Q: What does HSE06 give for LaPd (P63/mmc)?
A: The calculated bandgap is 0.00 eV.

Q: What does AK13 give for LuBiO4 (P21/c) (uniaxially strained by +1% along [001], zero transverse strain)?
A: The calculated bandgap is 1.48 eV.